Simulation summary

We ran PBE0-D3(BJ)//ωB97X-D3(BJ) on the gas-phase dissociative ionization e⁻ + Si(OMe)4 → Si(OMe)3 + OCH3⁺ (rearranged) + 2 e⁻ (remark: not checked against measurements) and found that its thermodynamic energy threshold E_thr at 0 K is 12.38 eV.

We ran B2GP-PLYP-D3(BJ)//ωB97X-D3(BJ) on the electron-induced cleavage of a free Ti(SiH₃)Cl₃ molecule into neutral TiCl₃, the SiH₃⁺ fragment ion and 2 outgoing electrons (remark: not checked against measurements) and found that its thermodynamic energy threshold E_thr at 0 K is 9.87 eV.

We ran PBE0-D3(BJ)//ωB97X-D3(BJ) on dissociative electron attachment to gas-phase PtO₃ yielding PtO₂⁻ + O (remark: not checked against measurements) and found that its thermodynamic energy threshold E_thr at 0 K is -0.23 eV.

We ran PBE0-D3(BJ)//ωB97X-D3(BJ) on the F⁻/BF₃(thf) DEA channel (gas phase, BF₂(thf) as the neutral fragment) (thf: tetrahydrofuran) (remark: not checked against measurements) and found that its thermodynamic energy threshold E_thr at 0 K is 4.00 eV.

When the gas-phase dissociative electron attachment e⁻ + MgEt(OH) → Mg(OH) + C2H5⁻ is calculated with r2SCAN-D4//ωB97X-D3(BJ) (remark: not checked against measurements), the thermodynamic energy threshold E_thr at 0 K is 2.53 eV.

When the inelastic electron–As₂H₄ collision yielding the cation AsH₂⁺ and the anion AsH₂⁻ in the gas phase (parent molecule: diarsane) is calculated with CCSD(T)//ωB97X-D3(BJ) (remark: not checked against measurements), the thermodynamic energy threshold E_thr at 0 K is 10.10 eV.

We ran PBE0-D3(BJ)//ωB97X-D3(BJ) on the gas-phase ion-pair formation e⁻ + C5Me5H → C9H13⁺ (SMILES CC1=C(C)C(C)=C(C)[CH]1) + CH3⁻ + e⁻ (parent molecule: pentamethylcyclopentadiene) (remark: not checked against measurements; a ground state's spin is unsure) and found that its thermodynamic energy threshold E_thr at 0 K is 9.84 eV.

When the gas-phase dissociative electron attachment e⁻ + CH2CHO → CH2=C=O⁻ + H (parent molecule: vinoxy radical) is calculated with B2GP-PLYP-D3(BJ)//ωB97X-D3(BJ) (remark: not checked against measurements), the thermodynamic energy threshold E_thr at 0 K is 1.75 eV.

We ran B2GP-PLYP-D3(BJ)//ωB97X-D3(BJ) on the reaction CoF(CO)₃(g) + e⁻ → CoF(CO)₂⁺(g) + CO(g) + 2e⁻ (remark: not checked against measurements; a ground state's spin is unsure; spin-contaminated) and found that its thermodynamic energy threshold E_thr at 0 K is 9.60 eV.

We ran ωB97M-V//ωB97X-D3(BJ) on the gas-phase dissociative electron attachment e⁻ + SiMe(SiH3) → Si(SiH3)⁻ + CH3 (remark: not checked against measurements) and found that its thermodynamic energy threshold E_thr at 0 K is 1.47 eV.

We ran ωB97M-V//ωB97X-D3(BJ) on gas-phase dissociative attachment (e + Fe(OH)₂ → OH + Fe(OH)⁻) (remark: not checked against measurements) and found that its thermodynamic energy threshold E_thr at 0 K is 3.36 eV.

We ran CCSD(T)//ωB97X-D3(BJ) on the gas-phase DI channel e⁻ + PFCl₂ → 2e⁻ + PFCl⁺ + Cl (remark: not checked against measurements) and found that its thermodynamic energy threshold E_thr at 0 K is 12.11 eV.